Calculated properties

When MgZnSiO4 (space group C2/m) is calculated with SCAN (remark: doubtful: it includes the strain energy of another functional's geometry), the enthalpy of formation is -2.63 eV/atom.
We ran GGA-PBEsol on a two-dimensional (2D) nanosheet of Zn3SiGe2S9 and found that its enthalpy of formation is -0.43 eV/atom.
We ran PBE+D3(BJ) on Bi2Sb2Se3STe2 (space group Pm) and found that its enthalpy of formation is -0.25 eV/atom.
We ran GGA-PBE on HfTi4N5 (space group I4/m) and found that its enthalpy of formation is -1.73 eV/atom.
We ran vdW-DF on a two-dimensional (2D) nanosheet of Ga8Te3SeS4 (remark: doubtful: it includes the strain energy of another functional's geometry) and found that its enthalpy of formation is -0.43 eV/atom.
We ran optB88-vdW on CuAu7 (space group Fm-3m) and found that its enthalpy of formation is 0.01 eV/atom.
We ran GGA-PBEsol on Co2GeSi (space group P21) and found that its enthalpy of formation is -0.48 eV/atom.
We ran GGA-PBE on NaLi7HfO6 (space group P1) and found that its enthalpy of formation is -2.16 eV/atom.
When NaMgVO4 (space group Cmcm) is calculated with GGA-PBE, the enthalpy of formation is -2.47 eV/atom.
When Sn4SSe2Te (space group Pmmm) is calculated with PET-OMat-S (machine-learned potential), the enthalpy of formation is -0.38 eV/atom.
When CaF2-type cobalt disilicide is calculated with r²SCAN, the enthalpy of formation is -0.41 eV/atom. Measurements on it find a formation enthalpy of -102.9 kJ/mol.
We ran r²SCAN on Ga2BAs3 (space group P3m1) and found that its enthalpy of formation is -0.15 eV/atom.
We ran r2SCAN+rVV10 on VHfS4 (space group P2/m) (remark: doubtful: it includes the strain energy of another functional's geometry) and found that its enthalpy of formation is -1.43 eV/atom.
We ran GGA-PBEsol on GaSc3B2N6 (space group Cm) (remark: doubtful: it includes the strain energy of another functional's geometry) and found that its enthalpy of formation is -1.12 eV/atom.
We ran MACE-MPA-0 (machine-learned potential) on Pd2GeSi (space group Pmn21) and found that its enthalpy of formation is -0.50 eV/atom.
We ran GGA-PBE on TiMoCS (space group P-6m2) and found that its enthalpy of formation is -0.79 eV/atom.